At the HSEsol level, KCu₂ScB₂S₆ (space group P3̄, no. 147) shows a formation energy of -0.94 eV per atom.
According to r2SCAN, the (101̄3) surface plane of CaSiTeO₆ (space group P3̄1c, no. 163) (remark: may be polar) has a surface energy σ of 1.34 J m-2.
According to r2SCAN, Mg₂Mn(CN₂)₃ (space group P6₃/mcm, no. 193) has a ρ of 2.81 g/cc, an energy above the convex hull of competing phases of 1 meV per atom and a cohesive energy of the solid of 5.46 eV per atom.
At the r2SCAN level, NiSi3P4 (space group Pmn21) shows a formation energy of -0.29 eV per atom.